DFT results

| Crystal | Symmetry | Case | Method | Result | experimental value |
|---|---|---|---|---|---|
| YNbSe₄ | C2/c, #15 | +2% (010) biaxial strain | HSE06 | calculated smallest direct gap 0.678 eV; energy relative to the unstrained cell 7.706 meV/atom; mean in-plane stress, positive in tension 2.450 GPa | - |
| Mg2SiO4 | P-3m1 | +1% biaxial strain in the (0001) plane | GW (G₀W₀@r²SCAN) | calculated smallest direct gap 7.747 eV | unstrained Mg2SiO4 (forsterite, olivine, Pnma): band gap = 8.8 eV (approximate) |